Computed values

W2V2S5Te3 (space group Pm), -2.25% biaxial strain parallel to (100); OFR2; density of states within about 0.4 eV of the Fermi level: 0.540 states/eV per atom
La4In2O (space group I4/mmm); HSE; computed band gap: 0.00 eV
Ba3In2O5Se (space group P4/mmm); GGA-PBEsol; mean electron effective mass: 0.16 m_e
ScNiSb (space group F-43m), cell parameters taken from LuNiSb; r²SCAN; shear modulus (Hill average): 60.16 GPa; Young's modulus (Hill average): 144.2 GPa; elastic constant C11: 162.6 GPa; elastic constant C12: 38.20 GPa; elastic constant C44: 58.85 GPa
Tm2O2Se (space group P-3m1); r²SCAN (remark: doubtful: it includes the strain energy of another functional's geometry); formation energy: -3.25 eV/atom
FeIr2Al4 (space group I4/mmm); BLYP; computed band gap: 0.00 eV
Sn8S4SeTe3 (space group C2/m), -1% uniaxial strain parallel to [001]; GGA-PBEsol; volume: 26.5 Å³/atom
NbIrCu4 (space group F-43m); HISS (remark: without LO-TO splitting); highest zone-center phonon frequency: 393 cm-1
C10H6Br2AgI4N2 (space group P-1), cell parameters taken from C10H6Br2CuI4N2; r2SCAN+D3(BJ); mean distance to the nearest neighbour: 1.474 Å; mean distance from the Ag site to its 2 nearest neighbours: 2.141 Å
kotulskite (PdTe) (space group P63/mmc); BEEF-vdW; bulk modulus: 87 GPa
Sc3SiS2 (space group Immm), -1% biaxial strain parallel to (001); r2SCAN+D3(BJ); volume: 18.1 Å³/atom
SrAg2Te2 (space group C2/c); r²SCAN; computed band gap: 1.49 eV
Cd2Zn4Se3Te3 (space group P3m1); GGA-PBEsol (remark: without LO-TO splitting); highest zone-center phonon frequency: 222 cm-1
Mg4HgS5 (space group R-3m); B3PW91; computed band gap: 2.16 eV
LuPo (space group P6_3/mmc); r2SCAN+rVV10; density of states within about 0.2 eV of the Fermi level: 0.649 states/eV per atom
Sc6AsP4Bi (space group C2/m), cell parameters taken from Y6AsP4Bi; MGGAC; computed band gap: 0.00 eV